Computed values

1. AlGa3As4 (Pm-3m): r2SCAN alloy formation enthalpy from the Fm-3m parent compounds AlAs and GaAs 3.386 meV/atom